We ran DFT (PBEsol) on the neutral point defect Zrᵢ in Si3 Ti1 W1 Zr3 (space group P-6c2, #188) (32-site supercell) and found that its N(E) within ~0.4 eV of E_F is 0.574 states/eV per atom.
We ran DFT (PBEsol) on the neutral point defect V_In (site 3 of 3) in Co1 In6 (space group P4/mmm, #123) (28-site supercell) and found that its N(E) within ~0.4 eV of E_F is 0.581 states/eV per atom.
When Ba6 Ca1 Sr5 (space group C2/m, #12) is calculated with EV93, the N(E) within ~0.4 eV of E_F is 1.623 states/eV per atom.
We ran rev-vdW-DF2 on the point defect Ir_Rh in Ba1 P2 Rh2 (space group I4/mmm, #139) (sublattice concentration 1/10) and found that its N(E) within ~0.4 eV of E_F is 0.661 states/eV per atom.
When the neutral point defect V_Pt (site 6 of 8) in Co3 Fe5 Pt8 (space group Pm, #6) (32-site supercell) is calculated with DFT (PBEsol), the N(E) within ~0.4 eV of E_F is 0.912 states/eV per atom, the spin polarization ratio near the Fermi energy is -45.90 %, the total spin magnetic moment of the cell is 45.89 μB and the maximum local spin moment is 3.027 μB.
We ran r2SCAN meta-GGA on the point defect Cd_Sn (7-fold site) in Pt3 Sn2 (space group Cmcm, #63) (sublattice concentration 1/12) and found that its N(E) within ~0.4 eV of E_F is 0.380 states/eV per atom.
We ran DFT (PBEsol) on the neutral point defect Biᵢ in Bi2 Pd3 S2 (space group I2₁3, #199) (28-site supercell) and found that its N(E) within ~0.4 eV of E_F is 0.372 states/eV per atom.
When VCo3 (space group Pm-3m) is calculated with HSE06 hybrid DFT, the N(E) within ~0.4 eV of E_F is 0.352 states/eV per atom.
We ran DFT-LDA on orthorhombic platinum silicide and found that its N(E) within ~0.4 eV of E_F is 0.255 states/eV per atom.
When the neutral point defect Yᵢ in O1 Y3 Zr1 (space group Pm-3m, #221) (40-site supercell) is calculated with HSE06 hybrid DFT, the N(E) within ~0.4 eV of E_F is 0.865 states/eV per atom.
We ran HSE06 hybrid DFT on the neutral point defect Ti_In in ordered Hf₄.₅Ti₀.₅In (space group P4/mmm, #123) (24-site supercell) and found that its N(E) within ~0.4 eV of E_F is 0.877 states/eV per atom.
We ran MS-B86bl on the neutral point defect V_Cu (site 1 of 2) in Cu3 Ti5 (space group P4/mmm, #123) (32-site supercell) and found that its N(E) within ~0.4 eV of E_F is 0.933 states/eV per atom.
When the point defect Ge_C (site 1 of 2) in C3 In1 Ta4 (space group P6₃/mmc, #194) (with 16.7% germanium) is calculated with DFT-LDA, the N(E) within ~0.4 eV of E_F is 0.414 states/eV per atom.
We ran DFT (PBEsol) on the point defect P_N in F1 K2 N2 (space group P-1, #2) (sublattice concentration 1/14) and found that its N(E) within ~0.4 eV of E_F is 0.363 states/eV per atom.
When the point defect Ag_Zn (site 2 of 3) in Ca5 Zn3 (space group Fmmm, #69) (sublattice concentration 1/12) is calculated with HSEsol+SOC, the N(E) within ~0.4 eV of E_F is 0.665 states/eV per atom.
We ran rev-vdW-DF2 on the point defect Ga_Nb in 2H-niobium disulphide (space group P6₃/mmc, #194) (sublattice concentration 1/8) and found that its N(E) within ~0.4 eV of E_F is 0.652 states/eV per atom.
We ran BEEF-vdW on Ni2 Y1 Zn1 (space group Pmma, #51) and found that its N(E) within ~0.4 eV of E_F is 0.707 states/eV per atom.
We ran DFT (PBEsol) on the neutral point defect As_Ni in As2 Ni4 Sb1 Sr1 (space group P4/mmm, #123) (32-site supercell) and found that its N(E) within ~0.4 eV of E_F is 0.599 states/eV per atom.
When Pt1 Sn2 Ti6 (space group P-62m, #189) is calculated with HSE06 hybrid DFT, the N(E) within ~0.4 eV of E_F is 0.670 states/eV per atom.
We ran HSE06 hybrid DFT on the neutral point defect V_Nb (site 5 of 5) in Nb14 Rh1 Ta1 (space group P4/mmm, #123) (32-site supercell) and found that its N(E) within ~0.4 eV of E_F is 0.895 states/eV per atom.
We ran MS0 on the neutral point defect V_O in In1 O1 Sc1 Y2 (space group P4/mmm, #123) (30-site supercell) and found that its N(E) within ~0.4 eV of E_F is 0.728 states/eV per atom.
We ran mTASK on Cu1 Ir2 La2 (space group C2/m, #12) and found that its N(E) within ~0.4 eV of E_F is 0.489 states/eV per atom.
When the neutral point defect Bᵢ in Ca2 Pd1 Zn7 (space group P-4m2, #115) (30-site supercell) is calculated with optB86b-vdW, the N(E) within ~0.4 eV of E_F is 0.427 states/eV per atom.
We ran DFT (PBEsol) on Ag2 Co8 Nb5 Ti1 (space group P2/m, #10) and found that its N(E) within ~0.4 eV of E_F is 0.909 states/eV per atom, its spin polarization ratio near the Fermi energy is 5.21 %, its maximum local spin moment is 0.995 μB and its mixing enthalpy with respect to R-3m Ti₃Co₄Ag and R-3m Nb₃Co₄Ag is -4.925 meV/atom.